Compound	Symmetry	Case	Functional	Remark	Result
orthorhombic Cu₂O₈SSe	Amm2	-	PBE+U	-	directionally averaged hole effective mass (harmonic mean) 1.548 m₀; maximum site-projected spin moment 0.752 Bohr magnetons
rhombohedral La₂O₆ScY	R3	-	GGA-PBE	doubtful	directionally averaged hole effective mass (harmonic mean) 2.109 m₀
monoclinic MgN₆Si₃Zn₂	Cm	-	PBE+D3(BJ)	doubtful	directionally averaged hole effective mass (harmonic mean) 0.714 m₀
monoclinic GeN₂SSi	Cm	-	GGA-PBE	-	directionally averaged hole effective mass (harmonic mean) 1.516 m₀
Cs3OI	P63/mmc	-	PBE+D3	doubtful	directionally averaged hole effective mass (harmonic mean) 3.049 m₀
monoclinic Ge₃PbSSeTe₂	Pm	-	GLLB-SC	-	directionally averaged hole effective mass (harmonic mean) 0.502 m₀
monoclinic Ga₂InO₆Sc	Cm	-	GGA-PBE	doubtful	directionally averaged hole effective mass (harmonic mean) 1.838 m₀
monoclinic GeO₁₅Sn₂W₃	Cm	-	GGA-PBEsol	doubtful	directionally averaged hole effective mass (harmonic mean) 4.481 m₀
rhombohedral GaIn₂O₆Sc	R3	-	revPBE	doubtful	directionally averaged hole effective mass (harmonic mean) 2.000 m₀
monoclinic CMnNa₃O₇P	P2₁/m	-	GGA-PBEsol	doubtful	directionally averaged hole effective mass (harmonic mean) 1.944 m₀
2H-tungsten ditelluride	P6₃/mmc	nanosheet, 1L	rev-vdW-DF2	-	directionally averaged hole effective mass (harmonic mean) 0.423 m₀
orthorhombic HfO₆PbSrTi	Pmmm	-	GGA-PBEsol	-	directionally averaged hole effective mass (harmonic mean) 0.483 m₀
monoclinic Al₂InN₃	Cm	-	PBEsol+D3(BJ)	-	directionally averaged hole effective mass (harmonic mean) 0.560 m₀
2H-WSSe	P63mc	sheet, 2 layers	rev-vdW-DF2	-	directionally averaged hole effective mass (harmonic mean) 1.077 m₀
monoclinic HfSSe	Cm	nanosheet, N = 2 layers	PBE+D3(BJ)	-	directionally averaged hole effective mass (harmonic mean) 0.209 m₀
rhombohedral Na₄SSb₄Se₇	R3m	-	GGA-PBEsol	doubtful	directionally averaged hole effective mass (harmonic mean) 0.596 m₀
trigonal ordered Si₁.₅Sn₀.₅C	P321	-	DFT-LDA	-	directionally averaged hole effective mass (harmonic mean) 0.321 m₀; arithmetic mean of the Voigt and Reuss shear moduli 102.5 GPa; polycrystalline Young's modulus (Hill) 248.3 GPa; maximum zone-centre vibrational frequency of the computational cell 921.6 cm-1; ν (Hill average) 0.212; longitudinal acoustic velocity (polycrystalline average) 7.934 km/s
orthorhombic Al₂O₅Sn	Cmcm	-	GGA-PBEsol	doubtful	directionally averaged hole effective mass (harmonic mean) 1.570 m₀
hexagonal silica (SiO₂)	P6₂22	-	r²SCAN	doubtful	directionally averaged hole effective mass (harmonic mean) 2.960 m₀
rhombohedral magnesium metastannate (MgSnO₃)	R32	-	r2SCAN+D3(BJ)	doubtful	directionally averaged hole effective mass (harmonic mean) 2.174 m₀
ScInAl2O6	R3	-	r²SCAN	-	directionally averaged hole effective mass (harmonic mean) 1.991 m₀
rhombohedral AlGaPSb	R3m	-	DFT-LDA	-	directionally averaged hole effective mass (harmonic mean) 0.123 m₀
GaIn2P2As	Cm	-	r²SCAN	-	directionally averaged hole effective mass (harmonic mean) 0.144 m₀
SnGe2Si21	Cmm2	-	GGA-PBE	doubtful: the gap is so narrow that the bands may be inverted	directionally averaged hole effective mass (harmonic mean) 0.245 m₀
Li2Al2Se3S	Pm	-	GGA-PBE	-	directionally averaged hole effective mass (harmonic mean) 0.774 m₀; arithmetic mean of the Voigt and Reuss shear moduli 15.69 GPa; polycrystalline Young's modulus (Hill) 40.40 GPa; maximum zone-centre vibrational frequency of the computational cell 528.7 cm-1; formation energy referenced to the R3m phases of LiAlS₂ and LiAlSe₂ -17.88 meV per atom
InGaS2	P-3m1	-	PBE+D3(BJ)	-	directionally averaged hole effective mass (harmonic mean) 0.312 m₀
Al6As4SbP	Cm	-	GGA-PBE	-	directionally averaged hole effective mass (harmonic mean) 0.239 m₀; arithmetic mean of the Voigt and Reuss shear moduli 38.53 GPa; polycrystalline Young's modulus (Hill) 96.71 GPa; maximum zone-centre vibrational frequency of the computational cell 388.2 cm-1; formation energy referenced to the Imm2 phases of Al₃As₂Sb and Al₃As₂P 9.679 meV per atom
Al4PAs3	Pm	-	RPBE	-	directionally averaged hole effective mass (harmonic mean) 0.309 m₀
CdZnCl2Br2	Cm	sheet, 1 layer	r2SCAN+D3(BJ)	-	directionally averaged hole effective mass (harmonic mean) 0.893 m₀
rhombohedral GeSeSnTe	R3m	-	AM05	doubtful: the gap is so narrow that the bands may be inverted	directionally averaged hole effective mass (harmonic mean) 0.205 m₀
tetragonal GeHfO₈SiZr	I4̄m2	-	MS2	-	directionally averaged hole effective mass (harmonic mean) 2.760 m₀
La4CrWO12	Amm2	-	r²SCAN	doubtful	directionally averaged hole effective mass (harmonic mean) 2.232 m₀